Simulation summary

- Cu3Cd6In3Sn2S14 (P1): HSE computed E_gap 1.61 eV